According to r²SCAN molecular dynamics, one impact of a neutral 25 eV Xe atom on clean Si(100) (p(2×2), buckled dimers) (0° off-normal, 0 K slab, initial line of flight 1.79 Å from Si in the top layer and 0.84 Å from Si at z = 1.4 Å, depth z positive into the slab from the outermost host atom) (remark: one trajectory, not a mean) has a projectile depth after 64.5 fs of -0.19 Å, a projectile depth after 70.3 fs of 0.06 Å, a projectile depth after 223.3 fs of 2.62 Å, a projectile depth after 433.3 fs of 1.57 Å, a projectile depth after 601.3 fs of -0.65 Å and a projectile depth after 787.3 fs of -3.74 Å. According to r²SCAN molecular dynamics, one impact of a neutral 35 eV Ar atom on bare amorphous Al2O3 (incident along the normal, aimed at a point 0.1 Å from the middle of the widest gap between the top atoms, on a line that passes 0.60 Å from O 1.6 Å below the top and 1.78 Å from Al 1.7 Å below the top, slab at 0 K, depths below the host's highest atom, negative above it) (remark: one trajectory, not a mean; a learned potential made the glass) has a projectile depth after 1 fs of -1.72 Å, a projectile depth after 6 fs of -1.07 Å, a projectile depth after 11 fs of -0.43 Å, a projectile depth after 16.1 fs of 0.19 Å, a projectile depth after 18.3 fs of 0.41 Å and a projectile depth after 23 fs of 0.80 Å. At the r²SCAN molecular dynamics level, one impact of a neutral 25 eV N atom on clean monoclinic HfO2(-111) surface (normal impact, in-plane distance from the aim point 0.80 Å for O (depth 1.2 Å) and 1.59 Å for Hf (depth 1.2 Å), sample at 0 K, depths referenced to the topmost host atom, negative outward) (remark: one trajectory, not a mean) shows a projectile depth after 18.6 fs of 0.66 Å, a projectile depth after 23.1 fs of 1.16 Å, a projectile depth after 64.1 fs of 2.05 Å, a projectile depth after 130.4 fs of -0.17 Å, a projectile depth after 230.6 fs of -0.53 Å and a projectile depth after 373.3 fs of 0.01 Å. At the r²SCAN molecular dynamics level, one impact of a neutral 15 eV Ar atom on GaN(0001) with three Cl for every four top Ga atoms (0° off-normal, 0 K slab, initial line of flight 1.42 Å from Cl (1.8 Å above z = 0) and 0.16 Å from Ga (0.1 Å below), depth z positive into the slab from the outermost host atom) (remark: one trajectory, not a mean) shows a projectile depth after 46.4 fs of -2.13 Å, a projectile depth after 63.1 fs of -1.53 Å, a projectile depth after 127.7 fs of -2.29 Å, a projectile depth after 150.1 fs of -2.93 Å, a projectile depth after 169.8 fs of -3.52 Å and a projectile depth after 209.1 fs of -4.76 Å. According to r²SCAN molecular dynamics, one impact of a neutral 50 eV Kr atom on Si0.5Ge0.5(100)-(2×1), with one Cl on each dimer atom (incident along the normal, on a line that passes 0.53 Å from Cl 2.0 Å above the top and 1.22 Å from Ge at the top, slab at 0 K, depths below the host's highest atom, negative above it) (remark: the slab is thin for this impact; one trajectory, not a mean) has a projectile depth after 0.8 fs of -5.80 Å, a projectile depth after 6.7 fs of -5.17 Å, a projectile depth after 12.6 fs of -4.54 Å, a projectile depth after 18.6 fs of -3.91 Å, a projectile depth after 25.3 fs of -3.29 Å and a projectile depth after 26.4 fs of -3.20 Å. At the r²SCAN molecular dynamics level, one impact of a neutral 25 eV He atom on clean (100) surface of tungsten (incidence ⊥ surface, two top-layer W atoms 1.16 and 1.63 Å off the incident axis, slab T = 0 K, depth from the top host atom (+ below, − above)) (remark: one trajectory, not a mean) shows a projectile depth after 0.4 fs of -3.32 Å, a projectile depth after 2.3 fs of -2.67 Å, a projectile depth after 4.1 fs of -2.02 Å, a projectile depth after 6 fs of -1.37 Å, a projectile depth after 8 fs of -0.73 Å and a projectile depth after 10.3 fs of -0.11 Å. At the r²SCAN molecular dynamics level, one impact of a neutral 50 eV Ar atom on bare Cu(111) (incident at 30° from the normal, on a line that passes 0.44 Å from Cu at the top and 1.77 Å from Cu at the top, slab at 0 K, depths below the host's highest atom, negative above it) (remark: one trajectory, not a mean) shows a projectile depth after 23.6 fs of -1.10 Å, a projectile depth after 32.6 fs of -1.33 Å, a projectile depth after 48.4 fs of -2.06 Å, a projectile depth after 64.5 fs of -2.88 Å, a projectile depth after 72.5 fs of -3.30 Å and a projectile depth after 88.5 fs of -4.14 Å. According to r²SCAN molecular dynamics, one impact of a neutral 5 eV Cl atom on clean TiN(100) surface (normal incidence, on a line 1.08 Å from N at the top and 1.12 Å from Ti 0.2 Å below the top, slab at 0 K, depth measured down from the highest host atom, negative above it) (remark: one trajectory, not a mean) has a projectile depth after 1.3 fs of -3.22 Å, a projectile depth after 10.8 fs of -2.58 Å, a projectile depth after 20.3 fs of -1.96 Å, a projectile depth after 34.3 fs of -1.29 Å, a projectile depth after 58.7 fs of -1.58 Å and a projectile depth after 75.8 fs of -2.12 Å. At the r²SCAN molecular dynamics level, one impact of a neutral 50 eV Ar atom on Mo(110) with 0.5 ML O in threefold hollows, (2×1) (θi = 0°, aim point 0.1 Å off the centre of the largest gap between the top atoms, impact parameters 1.57 Å to Mo (0.1 Å below the top) and 1.60 Å to Mo (0.1 Å below the top), T = 0 K, depth zero at the host's topmost atom and positive inward) (remark: one trajectory, not a mean) shows a projectile depth after 0.8 fs of -3.84 Å, a projectile depth after 5 fs of -3.19 Å, a projectile depth after 9.2 fs of -2.54 Å, a projectile depth after 13.4 fs of -1.89 Å, a projectile depth after 17.8 fs of -1.24 Å and a projectile depth after 22.5 fs of -0.60 Å. According to r²SCAN molecular dynamics, one impact of a neutral 5 eV Cl atom on one-layer-thick 2D WS2 (normal incidence (polar angle 0°), impact parameter 0.1 Å to the highest W atom and 1.77 Å and 1.80 Å to two top-layer S atoms, slab temperature 0 K, depths below the host's topmost atom, negative above) (remark: one trajectory, not a mean) has a projectile depth after 95.7 fs of -2.05 Å, a projectile depth after 113.1 fs of -2.63 Å, a projectile depth after 130.5 fs of -3.21 Å and a projectile depth after 148.6 fs of -3.78 Å. At the r²SCAN molecular dynamics level, one impact of a neutral 25 eV Kr atom on non-crystalline SiO2 with Si-CH3 groups at 4.1 per nm² (incident normal to the surface, aimed at a point 0.1 Å from the highest Si atom, on a line 1.28 Å from H 1.7 Å above the top and 1.40 Å from C 0.8 Å above the top, slab at 0 K, depths below the host's highest atom, with negative values above it) (remark: one trajectory, not a mean; a learned potential made the glass) shows a projectile depth after 1.3 fs of -4.53 Å, a projectile depth after 10.3 fs of -3.84 Å, a projectile depth after 19.3 fs of -3.17 Å, a projectile depth after 28.3 fs of -2.51 Å, a projectile depth after 37.3 fs of -1.89 Å and a projectile depth after 47.8 fs of -1.28 Å. According to r²SCAN molecular dynamics, one impact of a neutral 25 eV Ar atom on pristine amorphous InGaZnO4 surface (normal impact, in-plane distance from the aim point 1.57 Å for Ga (depth 1.9 Å) and 1.76 Å for O (depth 2.2 Å), sample at 0 K, depths referenced to the topmost host atom, negative outward) (remark: one trajectory, not a mean; a learned potential made the glass) has a projectile depth after 31.7 fs of 1.50 Å, a projectile depth after 38.5 fs of 2.09 Å, a projectile depth after 60.5 fs of 3.66 Å, a projectile depth after 100.4 fs of 5.16 Å, a projectile depth after 155.4 fs of 5.67 Å and a projectile depth after 255.9 fs of 4.49 Å. At the r²SCAN molecular dynamics level, one impact of a neutral 5 eV Cl atom on rearranged form of amorphous Si3N4 with NH2 and NH (incident along the normal, aimed at a point 0.1 Å from the highest Si atom, on a line that passes 0.60 Å from H 0.7 Å above the top and 0.66 Å from N at the top, slab at 0 K, depths below the host's highest atom, negative above it) (remark: one trajectory, not a mean; a learned potential made the glass) shows a projectile depth after 99.2 fs of -0.21 Å, a projectile depth after 115.4 fs of -0.17 Å, a projectile depth after 156.1 fs of -0.17 Å, a projectile depth after 196.1 fs of -0.02 Å, a projectile depth after 236.7 fs of 0.24 Å and a projectile depth after 277.3 fs of 0.38 Å. At the r²SCAN molecular dynamics level, one impact of a neutral 5 eV O atom on free h-BN monolayer in vacuum (normal incidence, aim point 0.1 Å from the highest-lying B, line–atom distances 0.10 Å (B, at top) and 1.38 Å (N, at top), 0 K, depth = distance below the highest host atom, negative when above) (remark: one trajectory, not a mean) shows a projectile depth after 1.2 fs of -3.11 Å, a projectile depth after 9.2 fs of -2.48 Å, a projectile depth after 17.3 fs of -1.85 Å, a projectile depth after 26.8 fs of -1.21 Å, a projectile depth after 50.7 fs of -1.64 Å and a projectile depth after 70.4 fs of -2.17 Å.